Calculated properties

- oxygen-vacancy–nitrogen complex near the interface of an amorphous Al<sub>2</sub>O<sub>3</sub> film on amorphous SiO<sub>2</sub>, 0.6 angstroms inside the Al<sub>2</sub>O<sub>3</sub> (amorphous) from interface 1: r²SCAN (remark: one site in one model; shallow levels aren't counted; includes a wider rearrangement of the stack) stable charge state at the VBM of amorphous Al<sub>2</sub>O<sub>3</sub> 2 e, thermodynamically stable charge state for E<sub>F</sub> at the a-Al<sub>2</sub>O<sub>3</sub> CBM -1 e